Computed values

| Compound | Symmetry | System | Method | Remark | Surface energy [J/m²] |
|---|---|---|---|---|---|
| VTe4 | P4/mcc | (100) surface, 12.7 Å film | DFT-r2SCAN | doubtful: it includes the strain energy of another functional's geometry | 0.11 |